crystal; theory; shortest C-Mo distance (adsorbate C, surface Mo) [Å]; shortest O-Mo distance (adsorbate O, surface Mo) [Å]; longest intra-adsorbate C-H bond length [Å]; maximum C-C bond length within the adsorbate [Å]; C-O bond length of the adsorbed species [Å]
CHCCHCHCO* on Mo(110); rev-vdW-DF2; 2.11; 2.11; 1.10; 1.45; 1.41